Simulation summary

| formula | symmetry | case | functional | remark | result | experiment |
|---|---|---|---|---|---|---|
| GdCo12B6 | R-3m | - | r2SCAN+DMFT at 600 K with a fixed double counting, paramagnetic, from the conductivity under 0.5 eV | - | plasma energy from the DMFT conductivity integrated up to 0.5 eV 4.23 eV | - |
| In4S | I4/m | (100) face | r2SCAN+rVV10 | - | surface energy γ 0.37 J m⁻² | - |
| beryllium telluride | F-43m | - | DD-r2SCANH with spin-orbit coupling | - | computed bandgap 2.72 eV | band gap = 2.8 eV (zinc blende, 300 K, indirect, optical reflection) |
| Pt3Te2 | R32 | - | r2SCAN meta-GGA | - | volume 21.3 A^3/atom | - |
| Rb6AlSb3 | P2_1/m | - | DD-r2SCANH with spin-orbit coupling | - | computed bandgap 1.36 eV | - |
| chalcopyrite AgInS2 | I-42d | temperature: 600, bands: hse06, carriers: electrons, doping: 19 | strained cells' levels (r2SCAN, without spin-orbit coupling) | - | deformation potential constant E_1 for electrons 4.1 eV | - |
| Sr3Zn2Bi4 | C2/m | - | r2SCAN meta-GGA | - | incompressibility 34 GPa | - |
| Cs2(O2)Br | C2/m | (101) surface | r2SCAN+rVV10 | - | surface energy γ 0.24 J m⁻² | - |
| Sc2AlB2 | Cmmm | (041) surface | r2SCAN meta-GGA | - | electron work function 3.75 eV | - |
| NbFeSi | Pnma | - | r2SCAN+rVV10 | - | volume 13.8 A^3/atom | - |
| InGaBi2 | P-4m2 | (001) surface | GGA-PBEsol | - | electron work function 4.34 eV | - |
| In5SnSb3Te | P1 | - | optB86b-vdW | without spin-orbit coupling | computed bandgap 0.00 eV | - |